Compound	Case	Method	Remark	200 °C forward rate constant, log10(k/s⁻¹)	300 °C forward rate constant, log10(k/s⁻¹)	400 °C forward rate constant, log10(k/s⁻¹)	log10 of the site-normalized backward rate constant in s⁻¹ at unit coverages, 300 °C
CHCHC(ads) → CHC(ads) + CH(ads) on HfSi(210) (Si termination, cell axes b < c < a)	-	harmonic transition-state theory on rev-vdW-DF2	this method missed its lab check on barriers	-3.4	-0.3	1.8	4.6
reaction Al(CH3CH(CH2)CH3)(acac)* → Al(acac)* + CH3CH(CH2)CH3* on Al/Cu-terminated θ-CuAl2(101)	acac: acetylacetonate	harmonic transition-state theory on rev-vdW-DF2	this method missed its lab check on barriers	1.9	3.8	5.2	8.9